| compound | space group | case | functional | remark | result |
|---|---|---|---|---|---|
| bare Mo(110) | - | reaction [C6H5N]H* + AlEt3 → [C6H5N]AlEt2* + C2H6 (AlEt3 = triethylaluminium) at a full inhibitor layer of aniline (bound by aniline → C6H6N* + ½ H2; 2.6 per nm²), 1.54 nm² cell, gas at 10 Pa | transition-state theory on optB88-vdW//r2SCAN+rVV10 | not checked against measurements; with estimated vibrations | Arrhenius activation energy of the reaction from the adsorbed state (250 °C) 1.19 eV; log10 of the rate constant of the reaction from the adsorbed state in s⁻¹ (250 °C) 1.6; log10 of the reverse rate constant in s⁻¹ (250 °C) -2.1; Arrhenius activation energy of desorption of the gaseous product (250 °C) 0.39 eV; log10 of the rate constant of desorption of the gaseous product in s⁻¹ (250 °C) 11.5; log10 of the reaction probability per collision (250 °C) -6.7 |
| amorphous SiO2 with 4.1 OH per nm² | - | band of the umbrella of CH3 bonded to N (mixed with the antisymmetric deformation of CH3 bonded to N; 4 modes per cell) at the reacting site before the step O-H* + O-Hf(C5H5)(NMe2)2* → (O)2Hf(C5H5)(NMe2)* + HNMe2 (earlier: HfCp(NMe2)3 binds at O-H and loses NMe2 as HNMe2), 1.5 nm² cell | PBEsol | such values missed their lab check in r2SCAN+rVV10; one small patch, and a learned potential made the glass | harmonic wavenumber (intensity-weighted mean) 1381 cm-1 |
| amorphous InGaZnO4 (cooled at 3 K/ps) | - | O atom (bonded to 1 In, 1 Ga and 1 Zn; to 1 In, 1 Ga and 2 Zn without the defect; 2.85 Å from the defect) at an O vacancy holding one H (charge -1; as H on metal; the missing O was bonded to 1 In, 1 Ga and 2 Zn; nearest metals Ga at 1.2 Å, Ga at 1.7 Å, Ga at 2.8 Å, Zn at 3.0 Å and In at 3.3 Å) | HSE06 on r2SCAN geometries | such values missed their lab check; a learned potential made the glass; it may ionize in a larger cell; metals trap two of the electrons, and in HSE06 such forms are almost never as stable as charge +1 | quadrupole coupling C_Q of ¹⁷O 4.03 MHz |
| polar orthorhombic (Pca21) Hf0.5Zr0.5O2 with Ga on 12.5% of the cation sites and Nb on 12.5% of the cation sites | - | stress-free, one quasi-random Hf12Zr12Ga4Nb4O64 cell, uniform polarization reversal through the tetragonal structure | HSE06 on r2SCAN+rVV10 geometries | not checked against measurements; the tetragonal structure is distorted | switching barrier 10.1 meV per formula unit |
| bare NiSi(010), in the setting Pnma, whose b is the shortest axis | - | O atom (bonded to 2 Si of the surface) of reacted RuO4 (split into O3Ru (on Ni and Si) and O (on Si)), coverage 0.89 per nm² | PBEsol ΔSCF on r2SCAN+rVV10 geometries | its lab check passed, but had no case like this; the thin slab distorts; the surface is metastable, as it has a lower form; other products may be lower | core-level O 1s binding energy (from the Fermi level, calibrated to one measured line) 530.70 eV |
| conversion of adsorbed CCHCH2CHCCH2CH2CO and adsorbed oxygen into adsorbed CCHCH2CHCCHCH2CO and adsorbed OH on Ir(111) | - | - | optB88-vdW//rev-vdW-DF2 | the same calculation in rev-vdW-DF2 missed its lab check | activation barrier from the separately adsorbed reactants 1.40 eV |
| the gas-phase reaction Al(CH3)3 + HOSiH2OSiH2OH → Al(OSiH2OSiH2OH)(CH3)2 + CH4 | - | path: proton relay through the neighboring OH; second reactant: a molecular model of a pair of neighbouring silanols; surface modeled: silica | transition-state theory with Eckart tunneling on PW6B95-D3(BJ)//ωB97X-D3(BJ) | not checked against measurements; the direct proton transfer may be lower; overstated, as the saddle lies below the reactants | log10 of the rate constant in cm³ molecule⁻¹ s⁻¹ (100 °C, high-pressure limit) -11.6; log10 of the rate constant in cm³ molecule⁻¹ s⁻¹ (200 °C, high-pressure limit) -12.4; log10 of the rate constant in cm³ molecule⁻¹ s⁻¹ (300 °C, high-pressure limit) -12.9; log10 of the rate constant in cm³ molecule⁻¹ s⁻¹ (400 °C, high-pressure limit) -13.3 |
| MgIn | P4/mmm | r2SCAN structure | LAK | - | ballistic conductance per area (across the (001) plane) 0.865 ×10¹⁵ S/m²; ballistic conductance per area (across the (100) plane) 0.897 ×10¹⁵ S/m²; ballistic conductance per area (across the (110) plane) 0.986 ×10¹⁵ S/m²; ballistic conductance per area (across the (101) plane) 0.889 ×10¹⁵ S/m²; ballistic conductance per area (across the (111) plane) 0.974 ×10¹⁵ S/m² |
| an extra Na atom in amorphous W2C | - | relaxed from the largest voids, mean over sites | r²SCAN | a learned potential made the glass | Bader charge of Na (at rest) 0.75 e; Bader volume of Na (at rest) 6.0 Å³; magnetic moment of Na (at rest) 0.0 μB; distance from Na to its nearest atom (at rest) 2.20 Å |
| conversion of adsorbed CH2C(O)CHCHC(CC)CC and adsorbed oxygen into adsorbed CH2C(O)CHCC(CC)CC and adsorbed OH on Ru(10-11) | - | - | optB88-vdW//rev-vdW-DF2 | not checked against measurements | reaction energy (each species adsorbed separately) 0.71 eV |
| diffusion of the pair of substitutional As and a vacancy on Si sites along the Σ5 (310)[001] symmetric tilt grain boundary in diamond-cubic Si | - | charge state q = 0 | HSE06 | not checked against measurements | segregation energy from the same defect in bulk Si (negative if bound) -1.13 eV |
| amorphous In-Ga-Zn oxide (In:Ga:Zn = 1:4:1) | - | In atom (with a share of the trapped electrons; neighbours O at 2.13, 2.24 and 2.24 Å; nearest metal In at 2.82 Å; 2.6 Å from the defect) at interstitial H (charge -1; as a hydroxyl; nearest metals Ga at 2.4 Å, Ga at 2.5 Å, In at 2.6 Å, Ga at 2.7 Å and In at 2.9 Å) | LAK on r2SCAN geometries | such values missed their lab check, which had only other elements; a learned potential made the glass; metals trap two of the electrons, and in HSE06 such forms are almost never as stable as charge +1; includes a lasting rearrangement of the glass | quadrupole coupling C_Q of ¹¹⁵In -363 MHz; field-gradient asymmetry η 0.35 |
| the gas-phase reaction MoF6 + Si(CH3)(OSiH3)3 → Mo(CH3)F5 + SiF(OSiH3)3 | - | second reactant: a molecular model of a methyl; surface modeled: a low-k organosilicate | transition-state theory with Eckart tunneling on PW6B95-D3(BJ)//ωB97X-D3(BJ) | not checked against measurements | log10 of the rate constant in cm³ molecule⁻¹ s⁻¹ (100 °C, high-pressure limit) -42.2; log10 of the rate constant in cm³ molecule⁻¹ s⁻¹ (200 °C, high-pressure limit) -36.7; log10 of the rate constant in cm³ molecule⁻¹ s⁻¹ (300 °C, high-pressure limit) -33.1; log10 of the rate constant in cm³ molecule⁻¹ s⁻¹ (400 °C, high-pressure limit) -30.5 |
| baddeleyite-type HfO2 | - | Ag in an interstitial position (Ag(i)), in the q = +1 charge state | r²SCAN | - | Bader charge of Hf (one atom 2.8 Å from the defect's centre) 2.61 e; Bader charge of Hf (one atom 2.9 Å from the defect's centre) 2.63 e; Bader charge of Hf (one atom 3.1 Å from the defect's centre) 2.65 e; Bader charge of Hf (one atom 3.2 Å from the defect's centre) 2.65 e; Bader charge of O (one atom 3.2 Å from the defect's centre) -1.35 e; Bader charge of O (one atom 3.3 Å from the defect's centre) -1.36 e |
| 6-atom Au cluster on the Ti(0001) surface | - | most stable flat-lying geometry | PBEsol | the program warned about an electronic state; the slab's magnetism may be an artefact | shortest Au-Au distance within the cluster 2.90 Å; shortest distance to a surface Ti atom 2.58 Å; net Hirshfeld spin moment on the cluster 0.0 μB; adhesion energy against the free cluster frozen in this shape (positive if bound) 20.43 eV |
| alpha-Al2O3 | R-3c, no. 167 | N dopant on an O site (N(O)), charge -1, atom: O with 4 Al at 1.81 to 2.01 Å, 2.6 Å from the defect | HSE06 ΔSCF on r2SCAN geometries | such values missed their lab check | core-level O 1s binding-energy shift (relative to the perfect crystal) -0.76 eV |
| cubic BN | - | Ge dopant on a B site (Ge(B)), N_defect = 1e20 cm^-3, charge state +1, free-carrier scattering omitted | HSE06 (partly with r2SCAN force constants) + T-matrix and Boltzmann transport | the same calculation in r2SCAN missed its lab check on dopants that give free carriers; the defect's scattering is probably a little low; from a small supercell, whose images affect the defect strongly | lattice thermal conductivity at 200 K 553 W/(m K); lattice thermal conductivity at 400 K 332 W/(m K); lattice thermal conductivity at 600 K 284 W/(m K) |
| WCl2Br⁻ + Br dissociation channel of electron attachment to an isolated WCl2Br2 molecule | - | - | B2GP-PLYP-D3(BJ)//ωB97X-D3(BJ) | not checked against measurements | thermochemical threshold energy at 0 K 1.58 eV |
| TiN(100), initially unterminated, after 5.6 N/nm² were exchanged for 2 O each | - | 0.71 nm² supercell | r2SCAN+rVV10 | a rebuilt layer, which a real surface needn't reach | number of broken back bonds in the cell 1 |
| amorphous indium gallium zinc oxide with an atomic ratio of In:Ga:Zn = 1:3:6 | - | O atom (bonded to 1 In, 1 Ga and 2 Zn; 3.56 Å from the defect) at an O vacancy (charge +2; the missing O was bonded to 2 Ga and 1 Zn; nearest metals Ga at 1.8 Å, Zn at 2.0 Å, Ga at 2.7 Å, Zn at 3.0 Å and Zn at 3.5 Å) | HSE06 on r2SCAN geometries | such values missed their lab check; a learned potential made the glass; includes a lasting rearrangement of the glass | quadrupole coupling C_Q of ¹⁷O 2.64 MHz |
| ScAl7N8 | Cm, no. 8 | Zn dopant on an Al site (Zn(Al)), ordered alloy, Wyckoff position 2a, coordinated by 4 N at an average distance of 1.91 Å | HSE06 | not checked against measurements | emission width at 300 K (electron capture at charge 0) 0.53 eV |
| gaseous bis(1-dimethylamino-2-methyl-2-propoxo)tin (Sn(dmamp)2) | - | O atom (bonded to C and Sn; one of 2 alike), one molecule in free space | RPBE ΔSCF on r2SCAN+rVV10 geometries | - | core-level O 1s binding energy (from the vacuum level, calibrated to one measured line) 535.08 eV; core-level O 1s binding-energy shift (relative to O bonded to 2 H in gaseous H2O) -4.82 eV |
| dangling bond of As3≡Ga• type near the GaAs(110)/HfO2 interface | - | 1.0 Å into the GaAs from interface 2, the lower (110) face of GaAs against HfO2, total charge 0, reaction: Ga• + H2 → Ga-H + H | HSE06 | one path at one site in one model; the released atom ends up bonded, not free; not checked against measurements | energy of the initial state relative to the neutral dangling bond alone and H2 in the gas 0.35 eV; energy of the transition state relative to the neutral dangling bond alone and H2 in the gas 0.95 eV; energy of the final state relative to the neutral dangling bond alone and H2 in the gas 0.28 eV; reaction energy from separated reactants to separated products 1.49 eV |
| individual Ag atom on a free-standing 1H-WS2 membrane with a hole of one W atom and the six S atoms bonded to it | - | at its adsorption site | r2SCAN+rVV10 | - | Bader charge of Ag -0.23 e; Hirshfeld moment of Ag 0.15 μB; net spin moment 5 μB; shortest Ag-W distance 3.04 Å |